DFT results

a single Co adatom on Ru(0001) with Sb in a quarter of its top layer by RPBE (remark: not checked against measurements; the added element's arrangement is assumed) → hopping diffusion barrier in the easiest direction 0.620 eV, barrier for exchange with a surface atom 0.682 eV
dissociation of adsorbed SiH₂Cl₂ into adsorbed SiH₂Cl and Cl on the Ni-covered, Si-terminated NiSi₂(111) surface (15.6 Ni nm⁻²), 1.15 nm² of surface per periodic cell by optB88-vdW//rev-vdW-DF2 (remark: the same calculation in rev-vdW-DF2 missed its lab check on clean surfaces' barriers) → reverse activation barrier from the separately adsorbed products 0.33 eV, energy of the transition state relative to the gas-phase reactant -1.35 eV
In-doped polar orthorhombic HfO₂ (Pca2₁) with In on 6.25% of cation sites and charge-compensating vacancies on 1.56% of O sites, film orientation (111), +2% biaxial strain, single quasi-random Hf₃₀In₂O₆₃ supercell, lowest unconstrained path located for switching 32 formula units by r2SCAN meta-GGA (remark: not checked against measurements) → switching barrier 28.7 meV per formula unit
GaN(101̄0), clean surface, band of the rock of CH3 bonded to Si (the highest in wavenumber of 3 such; 3 modes per cell) at the reacting site after the step SiMe3(NMe2) → SiMe3* + NMe2*, cell covering 1.0 square nanometres by r2SCAN+rVV10 (remark: not checked against measurements; the product may have lower forms) → infrared intensity (per cell, field normal to the surface) 55 km/mol
(2×1)-reconstructed Si₀.₅Ge₀.₅(100) surface with every dimer atom capped by a single H, recoil ejection of Ge from the surface, θ = 0° kick along the outward normal to Ge, anchored by 3 Ge-Ge and 1 Ge-Si bonds, 2.66 Å below the highest atom, 1.22 nm² cell, 0 K by r2SCAN+rVV10 on r2SCAN geometries (remark: not checked against measurements) → frozen-atom removal energy (to take neutral Ge far away with every atom frozen) 7.96 eV
glassy InGaZnO₄, In atom (bonded to 6 O; 3.96 Å from the defect) at an O vacancy with one H 4.0 Å away (charge -1; as H on metal; the missing O was bonded to 1 In, 1 Ga and 1 Zn; the metals nearest to the vacant site are Ga at 1.4 Å, In at 1.7 Å, Zn at 2.2 Å, Zn at 3.3 Å and In at 3.5 Å) by r2SCAN meta-GGA (remark: not checked against measurements; a learned potential made the glass; metals trap two of the electrons, and in HSE06 such forms are almost never as stable as charge +1; without the cell's charged background, about 0.2 eV higher per unit of positive charge; with the core hole its sign may differ) → initial-state In 1s binding-energy shift (relative to its element's mean in the defect-free film) -0.11 eV, initial-state In 1s binding-energy shift (relative to the same atom without the defect) -0.01 eV
tetragonal GeO₂, Hg_Ge center, total magnetic moment 0 μB for q = +2 and 1 μB for q = +1 by r2SCAN meta-GGA (remark: a lower electronic state was found; one charge would lose its carrier to a band; such energies were too low in their lab check) → vertical emission energy if radiative (electron capture at charge +2) 2.35 eV, vertical photoionization energy (hole release from charge +2) 0.16 eV
hydroxylated (1̄11) surface of monoclinic HfO₂ with 2.3 terminal OH/nm² and 2.3 bridging OH/nm², band of the bend of OH bonded to two Hf (the higher in wavenumber of 2 such; one mode per cell) at the reacting site before the step OH* + MeSO3H → O3SMe* + H2O, cell covering 1.3 square nanometres by GGA-PBEsol (remark: such values missed their lab check in r2SCAN+rVV10) → harmonic wavenumber 1147 cm-1
ZnO in P63mc, Na on Zn's site at the threading edge (a-type) dislocation, Burgers vector 1/3⟨11-20⟩, line along [0001], glide plane (1-100), core structure: 8 ring, one defect per 10.4 Å of line by r2SCAN meta-GGA → distance from Na to its nearest atom (in the bulk, charge -1) 2.19 Å, Löwdin charge of Na (in the bulk, charge -1) 0.68 e
the gas-phase protolysis Al(CH3)2Cl + CH3CH2OH → Al(CH3CH2O)(CH3)2 + HCl by collision-limit rate theory on r2SCAN-D4//ωB97X-D3(BJ) (remark: the same calculation in ωB97M-V missed its lab check on rates; no saddle was found, and the real rate may be far lower) → log10 of an upper bound on the rate constant in cm³ molecule⁻¹ s⁻¹ (100 °C, high-pressure limit) -14.3, log10 of an upper bound on the rate constant in cm³ molecule⁻¹ s⁻¹ (200 °C, high-pressure limit) -13.4, log10 of an upper bound on the rate constant in cm³ molecule⁻¹ s⁻¹ (300 °C, high-pressure limit) -12.9, log10 of an upper bound on the rate constant in cm³ molecule⁻¹ s⁻¹ (400 °C, high-pressure limit) -12.5
Si(100)-(2×1), with one F on each dimer atom, one impact of a neutral 5 eV F atom, incident along the normal, aimed at a point 0.1 Å from the highest Si atom, on a line that passes 0.59 Å from F 1.5 Å above the top and 0.10 Å from Si at the top, slab at 0 K, depths below the host's highest atom, negative above it by r2SCAN molecular dynamics (remark: one trajectory, not a mean) → distance from the projectile to its nearest atom (at 1.2 fs) 2.83 Å, distance from the projectile to its nearest atom (at 9.9 fs) 2.22 Å, distance from the projectile to its nearest atom (at 18.8 fs) 1.66 Å, distance from the projectile to its nearest atom (at 32.9 fs) 1.81 Å, distance from the projectile to its nearest atom (at 48.7 fs) 2.24 Å, distance from the projectile to its nearest atom (at 66.1 fs) 2.00 Å
Ge-H oxidation of GeH(GeH₃)₂-H (Ge cluster model) by Cl₂(aq), +3 explicit H2O, 1 M etchant, 1-step oxidation by ωB97M-V/C-PCM//B3LYP-D4 (remark: this method missed its lab check; no saddle was found, so a constrained structure stands in for it) → Gibbs energy of the transition state relative to the separated reactants (Ge-Cl forms, H-O forms, Ge-H breaks, Cl-Cl breaks and H transfer, 25 °C) 44.1 kJ/mol